First-principles data

Within GGA-PBEsol, Ti substitutional for Mo at the C11b MoSi₂ (211) twin boundary (one solute atom per 0.85 nm²) (remark: not checked against measurements) is found to have a segregation energy at the most stable site, relative to a substitutional site in bulk MoSi₂ (negative = favorable segregation) of -0.52 eV.
Al on the Si site at the tetragonal MoSi₂(110)/Ti(0001) coincidence interface (substituting for Si 3.5 Å from the interface plane, one solute atom per 0.71 nm², matched at 4:9 surface cells, rotated by 0.1°, Ti strained by 2.8% and 2.5%) was studied in r2SCAN meta-GGA (remark: not checked against measurements; an idealized interface, with no sites tried inside the Ti; a lower structure may exist), where its energy of the segregated solute minus that of the solute on a substitutional site in bulk MoSi₂ equals 0.32 eV.
Cu in place of Mo at the CSL interface of tetragonal MoSi₂(110) with body-centered cubic Ta(110) (one solute atom per 1.06 nm², matched at 3:7 surface cells, rotated by 24.7°, Ta strained by 1.4% and -3.1%) was studied in GGA-PBEsol (remark: not checked against measurements; an idealized interface, with no sites tried inside the Ta), where its segregation energy at the most stable site, relative to a substitutional site in bulk MoSi₂ (negative = favorable segregation) equals -1.55 eV.
Within r2SCAN meta-GGA, B on the Si site at the coincidence interface between tetragonal MoSi₂(110) and Ti-terminated TiN(111) (substituting for Si 3.5 Å from the interface plane, one solute atom per 0.71 nm², matched at 4:9 surface cells, rotated by 0.1°, TiN strained by 0.9% and 0.6%) (remark: not checked against measurements; an idealized interface, with no sites tried inside the TiN) is found to have an energy of the segregated solute minus that of the solute on a substitutional site in bulk MoSi₂ of -0.23 eV.